Simulation summary

SevenNet-l3i5 (machine-learned potential) predicts that P substituting for S in Cd2SSe in P3m1 (1 in 9) has a ΔE_sub of 1.6 eV.
PW91 gives Si substituting for Al in Ga3AlO6 in R3 (1 in 4) (remark: doubtful: it includes the strain energy of another functional's geometry) a ΔE_sub of 3.0 eV.
PBE+D3(BJ) gives Cd substituting for Sn in Au5Sn in R32 (1 in 4) (remark: doubtful: it includes the strain energy of another functional's geometry) a ΔE_sub of -0.2 eV.
DFT (PBEsol) gives Sn substituting for Sb in a sheet of Bi2Sb2SeTe5 (1 in 4) (remark: doubtful) a ΔE_sub of 0.1 eV.
r2SCAN meta-GGA gives Pb substituting for In in InGaSb2 in P3m1 (1 in 9) (remark: doubtful) a ΔE_sub of 1.0 eV.
DFT (PBE) predicts that arsenic on the germanium site in MoGeSi in I4mm, #107 (1 in 9) has a ΔE_sub of 0.3 eV.
SevenNet-l3i5 (machine-learned potential) predicts that Ta substituting for Pt in a sheet of PtTe2 (1 in 12) has a ΔE_sub of 0.1 eV.
SevenNet-0+D3(BJ) (machine-learned potential) gives I substituting for Se in a sheet of Al2SeS (1 in 9) a ΔE_sub of 0.3 eV.